Calculated properties

ScSbSeTe₂ [C2/m] / r2SCAN+D3(BJ) / mean bond length between the Sc site and its 6 nearest neighbours 2.838 angstrom
Hf₂Sc₂O₇ [C2/m] / hybrid DFT (HSE06) / mean bond length between the Sc site and its 6 nearest neighbours 2.164 angstrom
ScBi₃S₃Te₃ [Pm] / r2SCAN+D3(BJ) / mean bond length between the Sc site and its 6 nearest neighbours 2.719 angstrom
Sc₄SiSeS₂ [P2/m] / DFT (r2SCAN) / mean bond length between the Sc site and its 6 nearest neighbours 2.675 angstrom
ScNbO4 [C2/m] / DFT (r2SCAN) / mean bond length between the Sc site and its 6 nearest neighbours 2.109 angstrom
SrSc2O4 [P21/m] / DFT-PBEsol / mean bond length between the Sc site and its 6 nearest neighbours 2.107 angstrom
Sc₃KCs₂Te₆ [C2/m] / DFT (r2SCAN) / mean bond length between the Sc site and its 6 nearest neighbours 2.975 angstrom
InScSe₃ [P2₁/m] / DFT-PBEsol / mean bond length between the Sc site and its 6 nearest neighbours 2.699 angstrom
Sc₃Ag₂LiO₆ [C2/m] / DFT (r2SCAN) / mean bond length between the Sc site and its 6 nearest neighbours 2.120 angstrom
ScNa₂SbTe₄ [P2/m] / DFT (r2SCAN) / mean bond length between the Sc site and its 6 nearest neighbours 2.972 angstrom
BiScLi₂Te₄ [P2/m] / hybrid DFT (HSE06) / mean bond length between the Sc site and its 6 nearest neighbours 2.964 angstrom
AlScTe₃ [P2₁/m] / DFT (r2SCAN) / mean bond length between the Sc site and its 6 nearest neighbours 2.975 angstrom